HSE06 on r2SCAN geometries run on amorphous In-Ga mixed oxide with a molar In-to-Ga ratio of 1:2, metal with a share of the trapped electrons at an O vacancy holding one H (charge -1; with two electrons trapped on metals) (remark: such values missed their lab check, which had only other elements; a learned potential made the glass; some sites may ionize in a larger cell; some sites aren't minima in HSE06; some sites include a lasting rearrangement of the glass; most sites are probably less stable than at charge +1) finished: size of the quadrupole coupling C_Q of ¹¹⁵In (mean over 28 sites where that is In) = 314 MHz, size of the quadrupole coupling C_Q of ¹¹⁵In (lowest of 28 sites where that is In) = 134 MHz, size of the quadrupole coupling C_Q of ¹¹⁵In (highest of 28 sites where that is In) = 517 MHz, scatter (1σ) of the size of the quadrupole coupling C_Q of ¹¹⁵In (over 28 sites where that is In) = 101 MHz, size of the quadrupole coupling C_Q of ¹¹⁵In (mean over the 5 sites where it's bonded to 3 O) = 421 MHz, size of the quadrupole coupling C_Q of ¹¹⁵In (mean over the 13 sites where it's bonded to 4 O) = 296 MHz
LAK on r2SCAN geometries run on amorphous In-Zn mixed oxide with a molar In-to-Zn ratio of 1:1, metal with a share of the trapped electrons at an O vacancy holding one H (charge -1; with two electrons trapped on metals) (remark: such values missed their lab check, which had only other elements; a learned potential made the glass; most sites may ionize in a larger cell; some sites aren't minima in HSE06; most sites are probably less stable than at charge +1) finished: size of the quadrupole coupling C_Q of ¹¹⁵In (mean over 20 sites where that is In) = 273 MHz, size of the quadrupole coupling C_Q of ¹¹⁵In (lowest of 20 sites where that is In) = 56 MHz, size of the quadrupole coupling C_Q of ¹¹⁵In (highest of 20 sites where that is In) = 533 MHz, scatter (1σ) of the size of the quadrupole coupling C_Q of ¹¹⁵In (over 20 sites where that is In) = 121 MHz, size of the quadrupole coupling C_Q of ¹¹⁵In (mean over the 10 sites where it's bonded to 4 O) = 268 MHz, size of the quadrupole coupling C_Q of ¹¹⁵In (mean over the 4 sites where it's bonded to 5 O) = 175 MHz
r²SCAN run on low-density a-InGaZnO4 (ρ = 4.75 g/cm³), metal with a share of the trapped electrons at an O vacancy (charge 0) (remark: such values missed their lab check, which had only other elements; a learned potential made the glass; some sites aren't minima in HSE06; some sites include a lasting rearrangement of the glass) finished: size of the quadrupole coupling C_Q of ¹¹⁵In (mean over 34 sites where that is In) = 256 MHz, size of the quadrupole coupling C_Q of ¹¹⁵In (lowest of 34 sites where that is In) = 112 MHz, size of the quadrupole coupling C_Q of ¹¹⁵In (highest of 34 sites where that is In) = 445 MHz, scatter (1σ) of the size of the quadrupole coupling C_Q of ¹¹⁵In (over 34 sites where that is In) = 87 MHz, size of the quadrupole coupling C_Q of ¹¹⁵In (mean over the 16 sites where it's bonded to 3 O) = 289 MHz, size of the quadrupole coupling C_Q of ¹¹⁵In (mean over the 16 sites where it's bonded to 4 O) = 223 MHz
LAK on r2SCAN geometries run on amorphous phase of In-Ga-Zn-O with 3:1:1 cation stoichiometry, nearest metal to an H on metal at interstitial H (charge -1) (remark: such values missed their lab check, which had only other elements; a learned potential made the glass; some sites aren't minima in HSE06; some sites include a lasting rearrangement of the glass; most sites probably have a lower form) finished: size of the quadrupole coupling C_Q of ¹¹⁵In (mean over 18 sites where that is In) = 269 MHz, size of the quadrupole coupling C_Q of ¹¹⁵In (lowest of 18 sites where that is In) = 129 MHz, size of the quadrupole coupling C_Q of ¹¹⁵In (highest of 18 sites where that is In) = 428 MHz, scatter (1σ) of the size of the quadrupole coupling C_Q of ¹¹⁵In (over 18 sites where that is In) = 80 MHz, size of the quadrupole coupling C_Q of ¹¹⁵In (mean over the 4 sites where it's bonded to 4 O and 1 H) = 262 MHz, size of the quadrupole coupling C_Q of ¹¹⁵In (mean over the 14 sites where it's bonded to 5 O and 1 H) = 271 MHz
HSE06 on r2SCAN geometries run on amorphous In-Ga oxide (In:Ga = 1:5), metal atom (of those within 4 Å) whose 1s level changes most at an O vacancy (charge +2) (remark: such values missed their lab check, which had only other elements; a learned potential made the glass; some sites aren't minima in HSE06; most sites include a lasting rearrangement of the glass) finished: size of the quadrupole coupling C_Q of ¹¹⁵In (mean over 6 sites where that is In) = 270 MHz, size of the quadrupole coupling C_Q of ¹¹⁵In (lowest of 6 sites where that is In) = 174 MHz, size of the quadrupole coupling C_Q of ¹¹⁵In (highest of 6 sites where that is In) = 388 MHz, scatter (1σ) of the size of the quadrupole coupling C_Q of ¹¹⁵In (over 6 sites where that is In) = 91 MHz
HSE06 on r2SCAN geometries run on amorphous In-Zn mixed oxide with a molar In-to-Zn ratio of 1:2, metal with a share of the trapped electrons at interstitial H (charge -1; with two electrons trapped on metals) (remark: such values missed their lab check, which had only other elements; a learned potential made the glass; most sites may ionize in a larger cell; most sites include a lasting rearrangement of the glass; most sites are probably less stable than at charge +1) finished: size of the quadrupole coupling C_Q of ¹¹⁵In (mean over 32 sites where that is In) = 293 MHz, size of the quadrupole coupling C_Q of ¹¹⁵In (lowest of 32 sites where that is In) = 111 MHz, size of the quadrupole coupling C_Q of ¹¹⁵In (highest of 32 sites where that is In) = 527 MHz, scatter (1σ) of the size of the quadrupole coupling C_Q of ¹¹⁵In (over 32 sites where that is In) = 106 MHz, size of the quadrupole coupling C_Q of ¹¹⁵In (mean over the 12 sites where it's bonded to 3 O) = 363 MHz, size of the quadrupole coupling C_Q of ¹¹⁵In (mean over the 16 sites where it's bonded to 4 O) = 276 MHz
HSE06 on r2SCAN geometries run on amorphous In-Zn oxide (In:Zn = 2:1), metal with a share of the trapped electrons at an O vacancy (charge 0) (remark: such values missed their lab check, which had only other elements; a learned potential made the glass; some sites may ionize in a larger cell; some sites aren't minima in HSE06; some sites include a lasting rearrangement of the glass) finished: size of the quadrupole coupling C_Q of ¹¹⁵In (mean over the 3 sites where it's bonded to 5 O) = 138 MHz
HSE06 on r2SCAN geometries run on amorphous phase of In-Ga-Zn-O with 2:1:3 cation stoichiometry, metal with a share of the trapped electrons at interstitial H (charge -1; with two electrons trapped on metals) (remark: such values missed their lab check, which had only other elements; a learned potential made the glass; some sites may ionize in a larger cell; some sites aren't minima in HSE06; most sites include a lasting rearrangement of the glass; most sites are probably less stable than at charge +1) finished: size of the quadrupole coupling C_Q of ¹¹⁵In (mean over 29 sites where that is In) = 333 MHz, size of the quadrupole coupling C_Q of ¹¹⁵In (lowest of 29 sites where that is In) = 155 MHz, size of the quadrupole coupling C_Q of ¹¹⁵In (highest of 29 sites where that is In) = 564 MHz, scatter (1σ) of the size of the quadrupole coupling C_Q of ¹¹⁵In (over 29 sites where that is In) = 107 MHz, size of the quadrupole coupling C_Q of ¹¹⁵In (mean over the 6 sites where it's bonded to 3 O) = 306 MHz, size of the quadrupole coupling C_Q of ¹¹⁵In (mean over the 15 sites where it's bonded to 4 O) = 327 MHz
LAK on r2SCAN geometries run on amorphous In-Ga mixed oxide with a molar In-to-Ga ratio of 2:1, nearest metal to an H on metal at interstitial H (charge -1) (remark: such values missed their lab check, which had only other elements; a learned potential made the glass; some sites include a lasting rearrangement of the glass; most sites probably have a lower form) finished: size of the quadrupole coupling C_Q of ¹¹⁵In (mean over the 3 sites where it's bonded to 6 O and 1 H) = 275 MHz